Simulation summary

When ScPd2 (I4/mmm) is calculated with DFT-r2SCAN, the ρ_calc is 8.55 g/cm³, the energy relative to the most stable decomposition products is 107 meV per atom, the cohesion energy is 4.88 eV per atom and the total DOS at the Fermi energy is 0.59 per eV per atom.
We ran r2SCAN+rVV10 on N2Na2OSn3 (Cm, no. 8) and found that its ρ_calc is 4.77 g/cm³, its energy relative to the most stable decomposition products is 177 meV per atom and its cohesion energy is 3.57 eV per atom.
We ran DFT-r2SCAN on AgZn3GaS5 (P1) and found that its ρ_calc is 4.36 g/cm³, its energy relative to the most stable decomposition products is 13 meV per atom and its cohesion energy is 3.32 eV per atom.
When Ca5Ge3Lu (Imm2, no. 44) is calculated with DFT-PBEsol, the ρ_calc is 3.81 g/cm³ and the total DOS at the Fermi energy is 0.50 per eV per atom.
We ran r2SCAN+rVV10 on ILaTe (Pnma, no. 62) and found that its ρ_calc is 6.20 g/cm³, its energy relative to the most stable decomposition products is 78 meV per atom and its cohesion energy is 4.49 eV per atom.
When Li2TiSiO5 (P4/nmm) is calculated with DFT-r2SCAN, the ρ_calc is 3.11 g/cm³, the energy relative to the most stable decomposition products is -16 meV per atom and the cohesion energy is 5.92 eV per atom.
When HfPtGe (P63mc) is calculated with DFT-r2SCAN, the ρ_calc is 13.95 g/cm³, the cohesion energy is 6.26 eV per atom and the total DOS at the Fermi energy is 0.187 per eV per atom.
When Fe2O3 (Cmc2_1, no. 36) is calculated with r2SCAN+U, the ρ_calc is 3.33 g/cm³ and the energy relative to the most stable decomposition products is 145 meV per atom. Experiment gives Fe2O3 (haematite, R-3c) a density of 5.2 g/cm³.
We ran r2SCAN+D4 on O14V2W3 (R-3m, no. 166) and found that its ρ_calc is 5.53 g/cm³ and its energy relative to the most stable decomposition products is 50 meV per atom.
When Ce3GdRb7S12Sr (P2, no. 3) is calculated with r2SCAN+rVV10, the ρ_calc is 3.88 g/cm³, the energy relative to the most stable decomposition products is 8 meV per atom and the cohesion energy is 4.50 eV per atom.
We ran DFT-r2SCAN on AsCuSe (Pbcn, no. 60) and found that its ρ_calc is 5.62 g/cm³, its energy relative to the most stable decomposition products is -30 meV per atom and its cohesion energy is 3.27 eV per atom. When AsCuSe (Pbcn) is measured, the density is 5.5 g/cm³ (single crystal, measured density).
We ran DFT-PBEsol on Ti2ReAl (Fm-3m) and found that its ρ_calc is 8.50 g/cm³, its energy relative to the most stable decomposition products is 54 meV per atom and its total DOS at the Fermi energy is 0.33 per eV per atom.
When LiScRuTe (F-43m) is calculated with DFT-r2SCAN, the ρ_calc is 6.55 g/cm³, the cohesion energy is 3.85 eV per atom and the total DOS at the Fermi energy is 0.235 per eV per atom.
We ran DFT-r2SCAN on Mn4ScN5 (C2/m) and found that its ρ_calc is 5.77 g/cm³, its energy relative to the most stable decomposition products is 32 meV per atom, its cohesion energy is 4.96 eV per atom and its total DOS at the Fermi energy is 0.31 per eV per atom.
We ran DFT-r2SCAN on InO6Sc3 (Ia-3, no. 206) and found that its ρ_calc is 4.70 g/cm³, its energy relative to the most stable decomposition products is 21 meV per atom and its cohesion energy is 6.49 eV per atom.
We ran rev-vdW-DF2 on SrZnPbAs2 (R-3m) and found that its ρ_calc is 6.42 g/cm³ and its energy relative to the most stable decomposition products is 1 meV per atom.